When α-PbO2-type SnO$_2$ (No. 60) (-3% (100) biaxial strain) is calculated with PET-OMAD-S+D3(BJ) (machine-learned potential), the strain-induced change in total energy is 14.66 meV atom⁻¹ and the direction-averaged in-plane stress σ$_{ip}$ (positive for tension) is -6.811 GPa.
When Br1 Li1 O2 (No. 138) (+2.4% (001) biaxial strain) is calculated with DFT (LDA) (remark: doubtful: it relaxed to a cell whose proportions differ from the given one's by over 8%), the strain-induced change in total energy is 3.078 meV atom⁻¹ and the direction-averaged in-plane stress σ$_{ip}$ (positive for tension) is 1.623 GPa.
We ran PET-OMat-S (machine-learned potential) on As2 Ga1 In3 Sb2 (No. 25) (ε_[010] = -0.5%, uniaxial) and found that its strain-induced change in total energy is 0.145 meV atom⁻¹ and its longitudinal stress in uniaxial tension (+) or compression (−) is -0.298 GPa.
When La2 Na1 O6 Ta1 (No. 14) ((001) biaxial strain, ε$_∥$ = -1.5%, ε$_⊥$ = 0) is calculated with PET-OMAD-S (machine-learned potential), the strain-induced change in total energy is 4.695 meV atom⁻¹ and the direction-averaged in-plane stress σ$_{ip}$ (positive for tension) is -3.731 GPa.
We ran r2SCAN+rVV10 on Au1 Ni2 Pt2 Sc1 (No. 44) (+2.4% (001) biaxial strain) (remark: doubtful) and found that its strain-induced change in total energy is 14.30 meV atom⁻¹.
We ran DFT (r2SCAN) on Cd2 S1 Se1 (No. 166) (strained +1.5% in shear between [1-100] and [11-20]) and found that its strain-induced change in total energy is 0.591 meV atom⁻¹ and its shearing stress is 0.534 GPa.
When Cd1 Li2 Si1 Te4 (No. 121) (ε_[001] = -2.25%, uniaxial) is calculated with DFT-PBEsol, the strain-induced change in total energy is 0.967 meV atom⁻¹ and the longitudinal stress in uniaxial tension (+) or compression (−) is -0.450 GPa.
When As6 Ga7 Sb1 (No. 160) ((0001) biaxial strain, ε$_∥$ = +3%, ε$_⊥$ = 0) is calculated with PET-OMat-S (machine-learned potential), the strain-induced change in total energy is 18.17 meV atom⁻¹ and the direction-averaged in-plane stress σ$_{ip}$ (positive for tension) is 3.647 GPa.
We ran DFT (LDA) on Hf1 O2 (No. 31) (strained +2.25% in shear between [100] and [010]) and found that its strain-induced change in total energy is 1.769 meV atom⁻¹ and its shearing stress is 2.360 GPa.
We ran SevenNet-0 (machine-learned potential) on Fe1 Ga5 U1 (No. 123) (ε_[110] = +2%, uniaxial) and found that its strain-induced change in total energy is 1.622 meV atom⁻¹ and its longitudinal stress in uniaxial tension (+) or compression (−) is 1.539 GPa.
We ran PET-OMat-S (machine-learned potential) on Hf4 N6 Nb1 Ti1 (No. 156) (strained +1.8% in shear between [0001] and [1-100]) and found that its strain-induced change in total energy is 1.992 meV atom⁻¹ and its shearing stress is 3.165 GPa.
When C$_3$H$_3$N$_7$O$_3$ (No. 2) (+0.8% (100) biaxial strain) is calculated with rVV10, the strain-induced change in total energy is 0.122 meV atom⁻¹ and the direction-averaged in-plane stress σ$_{ip}$ (positive for tension) is 0.212 GPa.